Al-site Ce in normal spinel MgAl2O4 was studied in DD-RSH-CAM (remark: not checked against measurements), where its PL band width W(300 K) for hole capture by the 0 state equals 0.83 eV.

Sc-site Li in ordered Sc0.125Al0.875N in Cm, monoclinic (chemically ordered alloy) was studied in DD-RSH-CAM, where its emission linewidth at 300 K for electron capture by the -1 charge state equals 0.65 eV.